DFT results

| Crystal | Symmetry | System | Method | Result |
|---|---|---|---|---|
| C14H12O8S4 | P-1, #2 | at 4.5 GPa | LDA | hole eff. mass (directional harmonic avg.) 2.584 m_e |
| C6H6In2Cl2Se4 | P-1 | at 1 GPa | r2SCAN+D4 | calculated band gap 3.28 eV |
| Fe2Pt5Ni3 | C2/m | +2% uniaxial strain along [010], other dimensions held | PBEsol | calculated band gap 0.00 eV |
| Al4Cu2NiPt | P4/mmm, #123 | - | HSE06 | calculated band gap 0.00 eV |